Calculated properties

crystal & symmetry & case & theory & remark & result \\
\hline
AlCdRh₄Sc₂ & P4/mmm & - & rev-vdW-DF2 & - & electronic DOS in a window of about ±0.2 eV centered on the Fermi energy 0.335 states/eV per atom \\
GaPd₅Zr & P4/mmm & - & DFT-LDA & - & electronic DOS in a window of about ±0.2 eV centered on the Fermi energy 0.179 states/eV per atom \\
AuInSc₂ & P4/mmm & - & vdW-DF3-opt1 & - & electronic DOS in a window of about ±0.2 eV centered on the Fermi energy 0.765 states/eV per atom; mean Fermi speed 3.427 10⁵ m/s \\
BiPd₂Te & P6̄m2 & under uniaxial strain of +2.4% in the [11̄00] direction & HISS & - & electronic DOS in a window of about ±0.2 eV centered on the Fermi energy 0.359 states/eV per atom; mean Fermi speed 6.888 10⁵ m/s; elastic strain energy 1.691 meV atom⁻¹; stress along the uniaxial loading direction (positive for tension) 1.244 GPa \\
Co₂CuPt & P4mm & same cell size and shape as Co₂NiCu & DFT (PBEsol) & - & electronic DOS in a window of about ±0.2 eV centered on the Fermi energy 0.923 states/eV per atom; mean Fermi speed 3.429 10⁵ m/s; spin polarization P close to the Fermi level -45.33 %; largest single-site spin moment (m_max) 1.485 Bohr magnetons; μ_orb of the most magnetic element 0.048 Bohr magnetons \\
Mg₃Te₄Y & Cmmm & (001) biaxial strain, ε = +3% & SCAN & - & electronic DOS in a window of about ±0.2 eV centered on the Fermi energy 0.350 states/eV per atom; elastic strain energy 13.26 meV atom⁻¹; average in-plane stress (σxx + σyy)/2 (tensile > 0) 2.589 GPa \\
TaW6Cu & P4/mmm & - & BLYP & - & electronic DOS in a window of about ±0.2 eV centered on the Fermi energy 0.641 states/eV per atom \\
Fe₂MgMnN & P4/mmm & (001) biaxial strain, ε = -1% & DFT-LDA & - & electronic DOS in a window of about ±0.2 eV centered on the Fermi energy 0.906 states/eV per atom; spin polarization P close to the Fermi level -17.55 %; largest single-site spin moment (m_max) 1.295 Bohr magnetons \\
C₂Fe₂Sm & I4/mmm & (100) in-plane biaxial strain of +3%, no out-of-plane cell relaxation & r2SCAN meta-GGA & - & electronic DOS in a window of about ±0.2 eV centered on the Fermi energy 0.984 states/eV per atom; spin polarization P close to the Fermi level 60.16 %; largest single-site spin moment (m_max) 5.353 Bohr magnetons \\
Al₂NiRu₄W & R3̄m & - & HSE06 hybrid DFT & - & electronic DOS in a window of about ±0.2 eV centered on the Fermi energy 0.446 states/eV per atom \\
silver & - & (110) biaxial strain, ε = -1.5% & SCC-DFTB (tight binding) & - & electronic DOS in a window of about ±0.2 eV centered on the Fermi energy 0.333 states/eV per atom; mean Fermi speed 11.76 10⁵ m/s; elastic strain energy 3.104 meV atom⁻¹; average in-plane stress (σxx + σyy)/2 (tensile > 0) -1.771 GPa \\
molybdenum disulphide & P4₂/mnm & - & r2SCAN meta-GGA & - & electronic DOS in a window of about ±0.2 eV centered on the Fermi energy 0.603 states/eV per atom \\
PdZn & Pmmn & - & HSE06 hybrid DFT & - & electronic DOS in a window of about ±0.2 eV centered on the Fermi energy 0.242 states/eV per atom; mean Fermi speed 10.98 10⁵ m/s; Hill-averaged shear modulus GH 28.83 GPa; isotropic Young's modulus in the Voigt–Reuss–Hill (VRH) scheme 80.23 GPa; νH 0.391; longitudinal wave speed cL in a polycrystal 4.072 km s⁻¹ \\
CuInPd₄ & F4̄3m & same cell size and shape as Ni₄CuIn & DFT (PBEsol) & - & electronic DOS in a window of about ±0.2 eV centered on the Fermi energy 0.398 states/eV per atom \\
Zr2Si & I4/mcm & +0.75% uniaxial strain along [001] & LAK & - & electronic DOS in a window of about ±0.2 eV centered on the Fermi energy 0.451 states/eV per atom \\
zirconium monogermanide & P6₃/mmc & - & TM & - & electronic DOS in a window of about ±0.2 eV centered on the Fermi energy 0.408 states/eV per atom; mean Fermi speed 4.323 10⁵ m/s \\
CrIr2Rh & P4/mmm & - & DFT (PBEsol) & - & electronic DOS in a window of about ±0.2 eV centered on the Fermi energy 0.754 states/eV per atom; mean Fermi speed 5.309 10⁵ m/s; spin polarization P close to the Fermi level 42.17 %; largest single-site spin moment (m_max) 1.612 Bohr magnetons \\
Ag₂Au₂Cu & I4mm & same cell size and shape as Ag₂CuIn₂ & r2SCAN meta-GGA & - & electronic DOS in a window of about ±0.2 eV centered on the Fermi energy 0.311 states/eV per atom \\
GeTa₂ & I4/mmm & same cell size and shape as Ta₂Sn & DFT (PBEsol) & - & electronic DOS in a window of about ±0.2 eV centered on the Fermi energy 0.487 states/eV per atom; mean Fermi speed 5.078 10⁵ m/s; Hill-averaged shear modulus GH 66.89 GPa; isotropic Young's modulus in the Voigt–Reuss–Hill (VRH) scheme 168.9 GPa; elastic stiffness constant C11 204.1 GPa; elastic stiffness constant C12 81.42 GPa \\
B2 CuZn & - & (111) biaxial strain, ε = -1.5% & DFT-LDA & - & electronic DOS in a window of about ±0.2 eV centered on the Fermi energy 0.228 states/eV per atom; mean Fermi speed 13.37 10⁵ m/s; elastic strain energy 6.276 meV atom⁻¹; average in-plane stress (σxx + σyy)/2 (tensile > 0) -6.079 GPa \\
PtRu₂Zr₃ & P4/mmm & - & r2SCAN-L & doubtful & electronic DOS in a window of about ±0.2 eV centered on the Fermi energy 0.653 states/eV per atom \\
Al₅CuIrTi & P3m1 & - & MVS & - & electronic DOS in a window of about ±0.2 eV centered on the Fermi energy 0.369 states/eV per atom \\
Ti2Si & Cmcm & on the lattice of Ti2Ga & r2SCAN meta-GGA & - & electronic DOS in a window of about ±0.2 eV centered on the Fermi energy 0.860 states/eV per atom \\
IrNiSi & P4/nmm & - & HSEsol & - & electronic DOS in a window of about ±0.2 eV centered on the Fermi energy 0.570 states/eV per atom \\
NbCdI4 & C2/m & +0.75% shear strain between [001] and [010] & rev-vdW-DF2 & - & electronic DOS in a window of about ±0.2 eV centered on the Fermi energy 0.710 states/eV per atom; elastic strain energy 0.100 meV atom⁻¹; shear stress τ 0.129 GPa \\
In3Ga2AsSb4 & R3m & +0.5% biaxial strain in the (0001) plane & DFT (PBEsol) & - & electronic DOS in a window of about ±0.2 eV centered on the Fermi energy 0.045 states/eV per atom; elastic strain energy 0.427 meV atom⁻¹; average in-plane stress (σxx + σyy)/2 (tensile > 0) 0.479 GPa \\
MoNi7 & P-6m2 & +1% biaxial strain in the (0001) plane, other dimensions held & HSE12s & - & electronic DOS in a window of about ±0.2 eV centered on the Fermi energy 0.603 states/eV per atom; elastic strain energy 3.556 meV atom⁻¹; average in-plane stress (σxx + σyy)/2 (tensile > 0) 4.994 GPa \\
GaNi₅P & P4/mmm & - & HSE06 hybrid DFT & - & electronic DOS in a window of about ±0.2 eV centered on the Fermi energy 0.097 states/eV per atom \\
NNi₈ & Fm3̄m & magnetic ordering: ferromagnetic & r2SCAN meta-GGA & - & electronic DOS in a window of about ±0.2 eV centered on the Fermi energy 1.156 states/eV per atom; spin polarization P close to the Fermi level -50.44 %; largest single-site spin moment (m_max) 0.795 Bohr magnetons \\
GaIr₄Mn₃ & Pmmm & - & r2SCAN meta-GGA & - & electronic DOS in a window of about ±0.2 eV centered on the Fermi energy 0.733 states/eV per atom; spin polarization P close to the Fermi level 21.77 %; largest single-site spin moment (m_max) 3.442 Bohr magnetons \\
FePt₂Zn & P4/mmm & (001) in-plane biaxial strain of +2.4%, no out-of-plane cell relaxation & PBEsol+SOC & - & electronic DOS in a window of about ±0.2 eV centered on the Fermi energy 0.519 states/eV per atom; largest single-site spin moment (m_max) 3.017 Bohr magnetons; maximum absolute site-resolved orbital moment m_orb 0.067 Bohr magnetons \\
Ag₃Au₃CuIn₃ & P3m1 & - & DFT (PBEsol) & - & electronic DOS in a window of about ±0.2 eV centered on the Fermi energy 0.349 states/eV per atom \\